Y₂ZnIn [P4/mmm] / PET-MAD-S 1.6 (machine-learned potential) / E_f: -0.53 eV/atom
In₂Ga₂Al₃Sb₇ [P1], Si atom occupying a Sb lattice site (site 3 of 7), 1 in 14 / DFT-r2SCAN / substitution energy: 1.13 eV
BiAs₃Se₆ [P2₁/m], Sb atom occupying a Se lattice site (site 2 of 6), 1 in 24 / DFT (LDA) / calculated HOMO-LUMO gap: 0.000 eV
Cd₄FeOTeSe₃ [P1] / DFT-r2SCAN (remark: doubtful: the run may have ended in a false, metastable or unconverged electronic or spin state) / average DOS within approximately ±0.4 eV of the Fermi level: 0.280 states/eV per atom / spin polarisation of the electronic states near the Fermi level: -97.42 %
WIrRh [P2₁/m], (010) facet, 4.3 Å film / MACE-MPA-0 (machine-learned potential) (remark: doubtful) / γ_surf: 2.41 J/m²
KNa₂LaI₆ [R3] / DFT-PBEsol / length of lattice vector a: 8.124 Å / lattice parameter c: 22.10 Å / crystal density: 3.885 g/cm^3 / mean nearest-neighbour distance: 3.182 Å / Na–neighbour distance averaged over the 6 closest atoms: 3.210 Å
InBiSe2 [R-3m], (10-10) surface, 6.1 Å film / DFT-PBEsol / mean nearest-neighbour distance: 2.760 Å / film thickness measured between the outermost atomic centers: 6.283 Å / minimum nearest-neighbour distance: 2.614 Å
Ba₃NbFe₂O₉ [P3̄m1], Rh atom occupying a Fe lattice site, 1 in 4 / DFT-r2SCAN / length of lattice vector a: 5.688 Å / lattice parameter c: 6.987 Å / average bond length at the dopant site (6 nearest neighbors): 2.024 Å / change in average atomic volume: 0.560 %
NiAg₂CuO₄ [P2/m], neutral Cu interstitial, 32-atom cell / DFT-PBEsol (remark: doubtful: this method may have relaxed the cell to another structure than the given one) / average DOS within approximately ±0.4 eV of the Fermi level: 0.496 states/eV per atom / spin polarisation of the electronic states near the Fermi level: -1.57 % / net spin magnetic moment per cell: 1.27 μB / maximum spin magnetic moment on a single atom: 0.266 μB
H2CoO2 [P-3m1], sheet, 3 layers / r²SCAN+rVV10+SOC (remark: doubtful) / work function: 1.82 eV
IrAgCu6 [P4/mmm], neutral Ag vacancy, 32-atom cell / r²SCAN+SOC / average DOS within approximately ±0.4 eV of the Fermi level: 0.595 states/eV per atom
chalcopyrite cadmium tin arsenide, Ga atom occupying a Sn lattice site, 1 in 8 / DFT (LDA) (remark: doubtful: it includes the strain energy of another functional's geometry) / substitution energy: 0.03 eV